D022 WNi₃, neutral nickel-site vacancy (site 1 of 2), cell size N_atoms = 36 / r2SCAN+rVV10 / D(E) averaged from about 0.4 eV below to about 0.4 eV above E_F: 0.648 states/eV per atom
CoPdZn6 (space group P4/mmm), neutral Pd vacancy, 32-atom cell / GGA-PBEsol / D(E) averaged from about 0.4 eV below to about 0.4 eV above E_F: 0.506 states/eV per atom
Ta₃GeN (space group #63), substitutional bismuth on the germanium site, 1 out of 6 / r²SCAN / D(E) averaged from about 0.4 eV below to about 0.4 eV above E_F: 0.405 states/eV per atom
Rh₃NiZn₄ intermetallic (space group #123), substitutional gallium on the zinc site (14-fold site), doped with 6.25% gallium / HSE / D(E) averaged from about 0.4 eV below to about 0.4 eV above E_F: 0.313 states/eV per atom